- sapphire (aluminum(III) oxide), Er incorporated on the Al sublattice, with 1 × 10²⁰ cm⁻³ of charge-neutral defects: PBEsol (partly with r²SCAN force constants) + T-matrix and Boltzmann transport (remark: the same calculation in r2SCAN missed its lab check; may not be converged in the phonon mesh) κ_lat perpendicular to c at 300 K 24.5 W/m-K, lattice thermal conductivity along the c axis at 300 K 24.8 W/m-K
- C [Fd-3m], recoiling C atom, bonded to 4 C, 184-atom cell at 0 K, kicked along [-0.04 -0.73 1], 35° from pointing at a bonded neighbour, on a line that passes 0.4 Å from the C atom 2.5 Å ahead, one trajectory after a recoil of 27.1 eV: r²SCAN (remark: not checked against measurements) total formation energy of the relaxed residual defects 7.43 eV
- amorphous indium gallium zinc oxide with an atomic ratio of In:Ga:Zn = 1:1:2, Zn atom (bonded to 4 O; 2.87 Å from the defect) at an O vacancy holding one H (charge +1; as H on metal; the missing O was bonded to 1 In, 1 Ga and 2 Zn; nearest metals Zn at 1.6 Å, In at 2.0 Å, Ga at 2.5 Å, Zn at 3.1 Å and Zn at 3.3 Å): HSE06 on r²SCAN geometries (remark: such values missed their lab check; a learned potential made the glass; includes a lasting rearrangement of the glass) ⁶⁷Zn C_Q -36.5 MHz
- molecule of O2 occupying an interstice in an amorphous oxide of Ga and Zn in the atomic ratio 5:1, next to a cavity, relaxed structure at charge 0: triplet O2 bound to Zn through one O at 2.46 Å, second O not metal-bound: HSE06 (relaxed in HSE06) (remark: a learned potential made the glass; not checked against measurements, and a related check on crystals missed; one site in one model) (0/-2) charge transition level below the CBM 1.10 eV, (0/-1) charge transition level below the CBM 1.17 eV, (-1/-2) charge transition level below the CBM 1.03 eV
- gaseous GaCl3(NH3), name: amminetrichlorogallium: ωB97M-V//ωB97X-D3(BJ) Cl 3p contribution to the orbital from which the electron is removed in vertical ionisation 100 %, RMS radius of the orbital vacated by vertical ionization 2.4 Å
- a-Si3N4 surface bearing 4.3 NH2 groups and 4.3 NH groups per nm², H2 adsorbed on a full inhibitor layer of hexafluoroacetylacetone (enol) (bound by Hhfac + NH2* → C5HO2F6* + NH3; 1.7 per nm²), 1.16 nm² surface unit cell, gas-phase pressure of 10 Pa: transition-state theory on rev-vdW-DF2//r²SCAN+rVV10 (remark: r2SCAN+rVV10 missed its lab check on layers' densities and losses; one patch of a glass that a learned potential made; the slab has a lower form) log10 of the equilibrium site occupancy (fraction of sites) by the intact molecule at 250 °C, neglecting reactions -7.1
- zinc-blende GeSi, B interstitial, an ordered alloy, charge -1, Cs symmetry, local vibrational mode: the 2nd highest of 5 found about its light atoms: RPBE at r²SCAN's lattice (remark: the defect has a further local mode, which wasn't calculated; may depend on the cell's size and k-points) ω_harm 662 cm⁻¹
- loss of the acac ligand from Al(acac)I2* yielding AlI2* + acac* on the Al/Sc termination of Al3Sc(111), acac: acetylacetonate: optB88-vdW//rev-vdW-DF2 (remark: this method puts whole depositions too far uphill) reaction energy with each species adsorbed separately 0.49 eV
- monoclinic HfO2 [P21/c], P on Hf's site, charge -1, C1 symmetry, local vibrational mode: the only one: RPBE at r²SCAN's lattice (remark: its lab check passed, but had no case like this; may lie within the host's longitudinal optical band) ω_harm 815 cm⁻¹
- the reaction SiCl* → Cl* + Si* on Si-terminated tetragonal MoSi2(112) precovered with 4.8 Si per nm², 1.24 nm² cell: optB88-vdW//rev-vdW-DF2 (remark: the same calculation in rev-vdW-DF2 missed its lab check on clean surfaces' barriers; the barrier may be far too high, as the path may not begin at the reactant's lowest pose; the surface itself rearranges; a lower path, on which other bonds change too, may exist) activation energy (Ea) relative to the adsorbed reactant state 0.98 eV
- Al3Ru2 [#139], C interstitial: PBEsol + defect scattering theory (remark: not checked against measurements; may not be converged with the cell's size) isotropic average of the dilute-limit defect resistivity per at.% 40.5 μΩ cm per at.%
- SiGe:P (F-43m, N_P = 8.7×10²⁰ cm⁻³, 3.7% of Ge sites), periodically doped ordered alloy, neutral impurities, r2SCAN cell parameters from before doping, excluding SOC: r²SCAN (remark: not checked against measurements; the Fermi level is uncertain) Fermi energy measured from the bottom of the conduction band 0.249 eV
- quartz (silicon(IV) oxide) [#154], vacancy-P pair (Vac_{O}–P_{Si}), total spin moment of 1 μB in the +2 charge state and 0 μB in the +1 charge state, with a metastable structure in the +1 charge state: HISS (remark: such barriers missed their lab check, and real ones can be far lower) Marcus electron-capture barrier, q = +2 2.47 eV, classical barrier to hole trapping by the defect in charge state +1, from configuration-coordinate curves 0.09 eV, hole capture barrier from Marcus theory (initial charge state +1) 0.05 eV
- sublimation of solid Al2I6 to gaseous Al2I6, molecular crystal in the P21/c structure, primitive cell of 2 formula units: r²SCAN-D4//rev-vdW-DF2 (remark: the same calculation in rev-vdW-DF2 missed its lab check on differences between like compounds) ΔE_sub (static, no vibrations) 93.5 kJ/mol, Δ_subH at 298 K 88.6 kJ/mol, D4 term of the sublimation energy excluding zero-point and thermal effects 62.0 kJ/mol
- CH3CH2C adsorbed on the Ru(10-11) surface: rev-vdW-DF2 adsorbate net charge from Bader charge analysis -0.52 e, work function change upon adsorption at one adsorbate per 0.93 nm² -0.44 eV, highest harmonic wavenumber of the adsorbate 3010 cm⁻¹
- Ge_ad on free-standing puckered single-layer GeSe: r²SCAN+rVV10 (remark: such values missed their lab check) (+2/+1) charge transition level above the VBM -0.17 eV, (+2/+1) charge transition level below the CBM 1.78 eV, Fermi-level position of the +2/+1 charge-state transition, with the vacuum level as zero -5.16 eV
- gaseous LaHEt2, name: diethylhydridolanthanum: ωB97M-V without VV10//ωB97X-D3(BJ) (remark: not checked against measurements) static isotropic electronic polarizability α_iso 16.4 Å3
- bixbyite diindium trioxide, O-O pair (O_{i}–O_{i}), charge +1, spin 1/2, about C1 symmetry, nucleus: In with 6 O at 2.09 to 2.23 Å, 2.2 Å from the atom with the most spin: DD-PBE0 on HSE06 geometries (remark: the isotropic part lacks core polarization) Fermi contact hyperfine parameter a of ¹¹⁵In -31.1 MHz, ¹¹⁵In anisotropic HF coupling A_aniso (A∥ = A_iso + 2A_aniso) -0.97 MHz
- isolated system of one neutral zirconium atom and one neutral xenon atom, lowest potential curve found, separated-atom asymptote set to zero: scalar-relativistic CCSD(T) (remark: not checked against measurements) pair interaction energy at an interatomic distance of 0.8 Å 637.9 eV, pair interaction energy at an interatomic distance of 0.9 Å 411.7 eV, pair interaction energy at an interatomic distance of 1 Å 277.7 eV, pair interaction energy at an interatomic distance of 1.1 Å 191.2 eV, pair interaction energy at an interatomic distance of 1.2 Å 132.9 eV, pair interaction energy at an interatomic distance of 1.3 Å 93.96 eV
- Y substituting for Hf paired with an O vacancy at the 180° domain wall on (100) in polar orthorhombic (Pca2₁) HfO2, with the tetragonal pattern reversed and the polar layers in register, charge +1, defect at (0, 0, 0) and (-0.25, -0.25, 0.25) of the non-polar parent's cell, 3-fold O site, one defect per 51 Å² of wall: LDA on r²SCAN+rVV10 geometries (remark: not checked against measurements; the wall slides freely from some places; the wall is held partway through a step, so it depends on the defects' spacing; uncorrected for its images' field, which can attract the wall) binding energy between defect and domain wall, Eb > 0 for attraction 1.051 eV
- amorphous In-Zn-O with In:Zn = 1:5, Zn atom (bonded to 4 O at 1.94 to 2.02 Å), defect-free quenched configuration #2: r²SCAN (remark: such values missed their lab check; a learned potential made the glass) ⁶⁷Zn C_Q 15.1 MHz, asymmetry ηQ of the quadrupole coupling tensor 0.52
- clean Si(111)-2×2 with adatoms, band of the Si-H stretch of SiH3 bonded to Si (one mode per cell) at the reacting site after the step Si2H6(g) → Si2H5* + H* (at an adatom and the nearest rest atom (bare Si and bare Si)), 1.5 nm² cell: rev-vdW-DF2 (remark: the product may have lower forms) mean length of the bonds involved in the stretch 1.498 Å
- gaseous CH3CH2NHCH3, 10 Pa in 100 Pa N2: unimolecular rate theory on ωB97M-V//PBE0-D3(BJ) (remark: this method missed its lab check on main-group rates) log k upper limit (base 10, k in s⁻¹) for total one-step unimolecular decomposition at 100 °C -25.6, log k upper limit (base 10, k in s⁻¹) for total one-step unimolecular decomposition at 200 °C -17.3, log k upper limit (base 10, k in s⁻¹) for total one-step unimolecular decomposition at 300 °C -11.6, log k upper limit (base 10, k in s⁻¹) for total one-step unimolecular decomposition at 400 °C -7.2, lower bound on the temperature at which the total one-step unimolecular decomposition rate reaches 0.01 s⁻¹ 565 °C
- polar orthorhombic (Pca21) ZrO2 with Si on 6.25% of the cation sites, (111) film at +1% biaxial strain, one quasi-random Zr30Si2O64 cell, lowest unconstrained path found for polarization reversal in 32 formula units: GGA-PBEsol (remark: not checked against measurements; the polar phase is strongly distorted; the path passes a structure below both polar states) transition-state energy for polarization switching, relative to the initial polar state 6.7 meV per formula unit